Computed values

formula, system, theory, "nearest-neighbour distance dNN of Mn (neighbour: N), charge -2 [Å]", "Mn displacement from the ideal lattice site, charge state -2 [Å]"
h-BN, substitutional Mn on the B site, r²SCAN+rVV10, 1.95, 1.17